Calculated properties

According to ωB97X-D3(BJ), gaseous GeF(hmds)⁻ (doublet, anion of: (bis(trimethylsilyl)amido)fluorogermanium) has a ZPE correction of 6.283 eV. According to rev-vdW-DF2, adsorbed Al(CH3)3 on RhAl(110) (mixed Al/Rh termination, PF3 precoverage 3.0 nm⁻²) (slab cell with a surface area of 1.01 nm²) (remark: a bond is so stretched that an adsorbate may be little more than its pieces; an adsorbed state may be short-lived) has a smallest bond length between Al of the adsorbate and Rh of the surface of 2.56 Å, a shortest Al_ads–Al_surf distance of 3.01 Å, a smallest bond length between C of the adsorbate and Rh of the surface of 2.21 Å and a longest Al–C bond in the adsorbed species of 1.99 Å. According to HSE, Si on the Al site neighboring Si on the Al site in θ-Al2O3 (C2/m) (charge -1, spin 1/2, on the Al site with 4 O at a mean 1.77 Å and the Al site with 6 O at a mean 1.93 Å, about Cs symmetry, nucleus: Al with 6 O at 1.84 to 1.98 Å, 3.23 Å from the atom with the most spin, mean of 2 alike) (remark: this charge is never the stable one; the isotropic part lacks core polarization) has a ²⁷Al Fermi contact coupling A_iso of 41.7 MHz and an axial part b of the aluminum-27 hyperfine interaction (A∥ = A_iso + 2b) of 2.65 MHz. According to optB88-vdW//rev-vdW-DF2, the reaction Al(hfac)* → Al* + hfac* on Al/Cu-terminated θ-CuAl2(101) (hfac: hexafluoroacetylacetonate) (remark: this method puts whole depositions too far uphill; the surface itself rearranges) has a reaction energy E_rxn, non-interacting separate adsorbates of 0.48 eV. According to r2SCAN on HSE06 geometries, W on the Hf site neighboring a vacant O site in baddeleyite-type HfO2 (charge +2, spin 1, on the O site with 3 Hf at a mean 2.08 Å, about C1 symmetry, nucleus: O with 1 W at 1.93 Å and 2 Hf at 2.12 to 2.22 Å, 1.93 Å from the atom with the most spin) has a quadrupolar coupling constant χ of oxygen-17 of 2.84 MHz and an integrated spin magnetization in the atom's Voronoi volume of 0.058 electrons. According to HSE06 (partly with r2SCAN force constants) + T-matrix and Boltzmann transport, Nb on the Si site in 4H-SiC (4H, site Si_k, q = -1, 2S = 2, no phonon-carrier scattering, directional avg.) (remark: the same calculation in r2SCAN missed its lab check on dopants that give free carriers; the defect's scattering is probably a little low; leaves out scattering by the defect's spin or reorientation; rough, as its electronic state depends on the k-points) has a lattice thermal conductivity at 300 K for a defect concentration of 1 × 10¹⁷ cm⁻³ of 466 W/m·K, a 300 K lattice thermal conductivity at a defect density of 1E18 cm-3 of 432 W/m·K, a phonon contribution to the thermal conductivity at 300 K with 1 × 10¹⁹ defects per cm³ of 327 W/m·K and a lattice thermal conductivity at 300 K for a defect concentration of 1 × 10²⁰ cm⁻³ of 170 W/m·K. At the DLPNO-CCSD(T)/CBS//B3LYP-D4 plus ωB97M-V/SMD solvation with no outer waters level, the aqueous equilibrium [Si(C2O4)2(OH)2]²⁻ + C2H2O4 ⇌ [Si(C2O4)3]²⁻ + 2 H2O (ligand, in any protonation state: oxalate) (remark: not checked against measurements, and ωB97M-V/SMD's mean absolute error on binding constants is 9.3 log units) shows a log_10 K (25 °C) of 11.0. At the transition-state theory with Eckart tunneling on PBE0-D3(BJ)//ωB97X-D3(BJ) level, the gas-phase ligand exchange BBr(CH2CH3)2 + Zn(C2H5)2 → B(CH2CH3)3 + Zn(C2H5)Br (remark: not checked against measurements; overstated, as the saddle lies below the reactants) shows a log10 k_HPL at 100 °C (k in cm³/molecule/s) of -16.4, a log10 k_HPL at 200 °C (k in cm³/molecule/s) of -16.4, a log10 k_HPL at 300 °C (k in cm³/molecule/s) of -16.4 and a log10 k_HPL at 400 °C (k in cm³/molecule/s) of -16.3. At the harmonic transition-state theory on rev-vdW-DF2 level, MoO2I2* → MoO2I* + I* on Mo(321) precovered with 10.8 O/nm² (slab cell with a surface area of 1.11 nm²) (remark: this method missed its lab check on clean surfaces' barriers; the layer rearranges into a higher form than its reference, and a lower one may exist; it may split as it lands; may be too fast, as any rise to the separated fragments isn't counted) shows a log₁₀ of the forward rate constant k_f (s⁻¹) at 200 °C of 8.0, a log₁₀ of the forward rate constant k_f (s⁻¹) at 300 °C of 8.8 and a log₁₀ of the forward rate constant k_f (s⁻¹) at 400 °C of 9.4. At the RPBE//rev-vdW-DF2 level, the reaction AlH(iPr-amd)* → AlH* + iPr-amd* on Al-terminated NiAl(100) (iPr-amd: N,N'-diisopropylacetamidinate) (remark: this method puts whole depositions too far uphill) shows a reaction energy E_rxn, non-interacting separate adsorbates of -0.94 eV. At the r²SCAN level, an O atom (neighbours Zn at 1.96 Å (which has 4 O), Zn at 1.96 Å (4 O), Zn at 2.01 Å (4 O), Zn at 2.02 Å (4 O)) in amorphous ternary oxide containing gallium and zinc in a mole ratio of 1 to 5 (defect-free quenched configuration #7) (remark: not checked against measurements; a learned potential made the glass) shows an O 1s binding energy shift in the initial-state approximation, relative to the O mean in the pristine film of -0.46 eV. According to rev-vdW-DF2, the band of the O-H stretch of OH bonded to Si (one mode per cell) at the reacting site before the step O-MoOCl3* + NH3 → O-MoOCl2(NH2)* + HCl (earlier: MoOCl4 binds at O-H and loses Cl as HCl) on α-cristobalite SiO2(101) with 4.9 single silanols per nm² (1.6 nm² cell) (remark: not checked against measurements) has an IR intensity per cell from the dynamic dipole normal to the surface of 9.0 km/mol. According to HISS, a substitutional Pt atom neighboring a Li interstitial defect in diamond cubic Si (M_tot = 1 μ_B at q = 0, M_tot = 2 μ_B at q = -1) (remark: the spin is unsure) has a mass-weighted displacement ΔQ between charge states 0 and -1 of 1.47 amu^½ Å and a largest atomic displacement between the 0 and -1 charge states of 0.09 Å. According to r2SCAN with semicore states, an O atom (bonded to 3 In at 2.01 to 2.11 Å) in amorphous ternary oxide containing indium and gallium in a mole ratio of 3 to 1 (defect-free quenched configuration #7) (remark: such values missed their lab check; a learned potential made the glass) has a ¹⁷O C_Q of 5.65 MHz. At the ωB97M-V/SMD//B3LYP-D4 with no outer waters level, the aqueous conversion of [Pt(SO4)(OH)(H2O)2]⁻ (square planar, singlet, ligand bound by 1 sulfuryl O) to [Pt(SO4)(OH)(H2O)]⁻ (square planar, singlet, ligand bound by 2 sulfuryl O) (balanced by liquid water; ligand, in any protonation state: sulfate) (remark: not checked against measurements) shows a standard Gibbs free energy change at 25 °C of 9.7 kJ/mol. According to r²SCAN, Cd on the Ti site in antiferrodistortive SrTiO3 (M_tot = 1 μ_B at q = -1, M_tot = 0 μ_B at q = -2) (remark: one charge is never the lowest (negative U); one charge would lose its carrier to a band; depends on the cell's size; may include a distortion of the host itself) has a mass-weighted displacement ΔQ between charge states -1 and -2 of 1.38 amu^½ Å and a largest atomic displacement between the -1 and -2 charge states of 0.07 Å.